{"formula": "potassium silver selenide (KAgSe)", "sg": "No. 129", "xc": "GW (G₀W₀@r2SCAN)", "calculated least direct gap [eV]": 1.86, "calculated band gap with spin-orbit coupling [eV]": 1.78, "calculated least direct gap with spin-orbit coupling [eV]": 1.78}
{"formula": "Ca5 Ge2 Sb1", "sg": "No. 140", "xc": "DFT (r2SCAN)", "mean Bader charge (Ca) [e]": 1.31, "mean Bader charge (Ge) [e]": -1.97, "mean Bader charge (Sb) [e]": -2.27}
{"formula": "chromium carbide (Cr3C)", "sg": "No. 63", "xc": "r2SCAN+SOC", "magnetic anisotropy constant [MJ/m³]": 0.53, "magnetic anisotropy energy [meV per magnetic atom]": 0.045}
{"formula": "orthorhombic Ge2ON2(010)/cubic PbSe(100)", "xc": "r2SCAN+rVV10 with HSE06 band edges", "remark": "this method missed its lab check", "conduction offset (film less substrate) [eV]": 2.23}
{"formula": "Sc-Co compound ScCo", "sg": "No. 221", "xc": "DFT (r2SCAN)", "mean spins by Hirshfeld partitioning (Co) [μB]": 1.06}
{"formula": "Sc-Pt-Al compound Sc3Pt3Al2", "sg": "No. 193", "xc": "DFT (r2SCAN)", "field gradient Vzz (Pt) [×10²¹ V/m²]": 11.8, "field gradient's asymmetry (Pt)": 0.05}
{"formula": "Ba6RhPt", "sg": "Amm2", "xc": "r2SCAN+rVV10", "field gradient Vzz (Rh) [×10²¹ V/m²]": -4.88, "field gradient's asymmetry (Rh)": 0.35, "field gradient Vzz (Pt) [×10²¹ V/m²]": -23.3, "field gradient's asymmetry (Pt)": 0.35}
{"formula": "cubic LaPd3(100)/orthorhombic BiCuS2(001)", "xc": "r2SCAN+rVV10 with HSE06 band edges", "remark": "this method failed a lab check: a barrier's change between two metals on one substrate", "electron barrier [eV]": -0.06}
{"formula": "potassium manganese iridium oxide (KMnIrO6)", "sg": "No. 149", "xc": "DFT (r2SCAN)", "fastest magnon speed [km/s]": 3.9, "slowest magnon speed [km/s]": 0.65}
{"formula": "iron aluminum silicide (FeAl2Si2)", "sg": "No. 12", "xc": "DFT (r2SCAN)", "net magnetic moment [μB/atom]": 0.00}
{"formula": "ferroelectric lithium niobate", "sg": "No. 161", "case": "ruthenium at the niobium position (RuNb), growth conditions giving the lowest defect formation energy", "xc": "r2SCAN with HSE06 band edges", "formation energy with Fermi level at valence band top (charge +1) [eV]": -1.13, "formation energy with Fermi level at valence band top (charge 0) [eV]": 0.62, "formation energy with Fermi level at valence band top (charge -1) [eV]": 3.82, "formation energy with Fermi level at valence band top (charge -2) [eV]": 7.39, "formation energy with Fermi level at valence band top (charge -3) [eV]": 11.41}
{"formula": "tetragonal InGaP2(001) [zincblende (100)]/cubic GaP(100), lattice match 2", "xc": "r2SCAN+rVV10 with HSE06 band edges", "remark": "not checked against measurements", "valence offset (film less substrate) [eV]": 0.13}
{"formula": "barium gold gallium germanide (Ba2AuGa3Ge4)", "sg": "No. 115", "xc": "DFT (r2SCAN)", "quadrupole coupling size (Au) [MHz]": 76.5, "highest NQR line (Au) [MHz]": 38.3}
{"formula": "ordered Hf0.75Zr0.25O2", "sg": "No. 1", "case": "iron at the hafnium position (FeHf), Wyckoff position 1a at (0.53, 0.5, 0.94), chemical potentials most favourable to the defect", "xc": "r2SCAN with HSE06 band edges", "formation energy with Fermi level at valence band top (charge +2) [eV]": 1.35, "formation energy with Fermi level at valence band top (charge +1) [eV]": 0.52, "formation energy with Fermi level at valence band top (charge 0) [eV]": 1.78, "formation energy with Fermi level at valence band top (charge -1) [eV]": 3.25, "formation energy with Fermi level at valence band top (charge -2) [eV]": 6.95, "formation energy with Fermi level at valence band top (charge -3) [eV]": 12.28}
{"formula": "chalcopyrite CuBSe2", "sg": "I-42d", "xc": "GW (G₀W₀@r2SCAN)", "calculated least direct gap [eV]": 2.55, "calculated band gap with spin-orbit coupling [eV]": 2.53, "calculated least direct gap with spin-orbit coupling [eV]": 2.53}
{"formula": "Sc-Rh-Pt-Sn compound Sc4Rh2PtSn", "sg": "No. 166", "xc": "DFT (r2SCAN)", "field gradient Vzz (Pt) [×10²¹ V/m²]": 4.97, "field gradient's asymmetry (Pt)": 0.00}
{"formula": "ordered CdTe0.5Se0.5", "sg": "No. 156", "xc": "r2SCAN+rVV10", "rms displacement along one axis at 298 K (Cd) [Å]": 0.159, "rms displacement along one axis at 298 K (Te) [Å]": 0.145, "rms displacement along one axis at 298 K (Se) [Å]": 0.134}
{"formula": "tantalum ruthenium boride (Ta3Ru5B2)", "sg": "No. 127", "xc": "HSE06+SOC", "undoped Seebeck coefficient (a, 300 K) [μV/K]": 14, "undoped Seebeck coefficient (a, 600 K) [μV/K]": 28, "undoped Seebeck coefficient (c, 300 K) [μV/K]": -8}
{"formula": "Ca-Au-Ga-Al compound CaAuGaAl", "sg": "No. 12", "xc": "DFT (r2SCAN)", "field gradient Vzz (Au) [×10²¹ V/m²]": -8.19, "field gradient's asymmetry (Au)": 0.74}
{"formula": "amorphous Al0.7Ga0.3O1.5 on GaN", "xc": "DFT (r2SCAN)", "remark": "a learned potential made the glass", "insulator density [g/cm³]": 3.604, "insulator's optical permittivity": 2.867}
{"formula": "InP/In0.1875Al0.8125As0.875P0.125 heterojunction, strained to InP (001)", "xc": "HSE06+SOC", "electron barrier from the first layer into the second [eV]": 0.441}
{"formula": "barium titanium nitride (Ba4TiN4)", "sg": "No. 2", "case": "lanthanum at the barium position (LaBa), crystallographic site 2i, (x, y, z) = (0.21, 0.01, 0.06)", "xc": "r2SCAN with HSE06 band edges", "remark": "further charges may be stable", "transition level above valence band (+1/0) [eV]": 1.66}
{"formula": "Sr3WO6", "sg": "R-3", "case": "V on W's site, site 3a at 0 0 0, in the growth that favours it most", "xc": "r2SCAN with HSE06 band edges", "remark": "further charges may be stable", "formation energy with Fermi level in mid gap [eV]": 1.76}
{"formula": "BaTeSe", "sg": "Imm2", "xc": "HSE06+SOC", "undoped Seebeck coefficient with scattering by density of states (300 K) [μV/K]": -10}
{"formula": "Ca-Mg-Pt compound CaMgPt", "sg": "No. 62", "xc": "DFT (r2SCAN)", "field gradient Vzz (Pt) [×10²¹ V/m²]": -10.6, "field gradient's asymmetry (Pt)": 0.54}
{"formula": "rubidium manganese arsenide (RbMnAs)", "sg": "No. 129", "xc": "r2SCAN+SOC", "orbital moments (spins along c, Mn) [μB]": 0.017, "orbital moments (spins along a, Mn) [μB]": 0.012}
{"formula": "cesium mercury palladium fluoride (CsHgPdF5)", "sg": "No. 74", "xc": "DFT (r2SCAN)", "quadrupole coupling size (Hg) [MHz]": 126, "highest NQR line (Hg) [MHz]": 65.5}
{"formula": "cesium mercury palladium chloride (Cs2HgPdCl6)", "sg": "No. 139", "xc": "r2SCAN+rVV10", "field gradient Vzz (Hg) [×10²¹ V/m²]": -47.3, "field gradient's asymmetry (Hg)": 0.00}
{"formula": "Zr-Mn-Pt compound Zr3Mn2Pt", "sg": "No. 123", "xc": "DFT (r2SCAN)", "Neel temperature [K]": 929, "mean field temperature [K]": 1390, "Curie Weiss temperature [K]": 1370, "magnon bandwidth [meV]": 472}
{"formula": "H2 Mg1 O8 Se2", "sg": "No. 14", "case": "at a temperature of 300 K", "xc": "DFT (r2SCAN)", "lattice thermal conductivity (a) [W/(m K)]": 2.8, "lattice thermal conductivity (b) [W/(m K)]": 2.7, "lattice thermal conductivity (c) [W/(m K)]": 1.9}
{"formula": "tetragonal CdGeAs2(101)/tetragonal AgInS2(101), lattice match 2", "xc": "r2SCAN+rVV10 with dielectric-dependent hybrid r2SCAN band edges", "remark": "this method missed its lab check", "valence offset (film less substrate) [eV]": 0.64, "conduction offset (film less substrate) [eV]": -0.66}
{"formula": "Bi1 S3 Sb3 Te3", "sg": "No. 8", "xc": "r2SCAN+SOC", "remark": "The undoped crystal's own electrons and holes change the coefficient by 10 μV/K or more up to 10¹⁸ per cm³ at 300 K, up to 10¹⁹ at 600 K and up to 10¹⁹ at 900 K, and the second set's often at heavier doping and lower temperature too. Those values hang on the gap, and on giving electrons and holes the same relaxation time. r2SCAN usually makes a gap too narrow. HSE06 gives these bands a gap of 0.27 eV", "undoped Seebeck coefficient (best conducting, 900 K) [μV/K]": -40}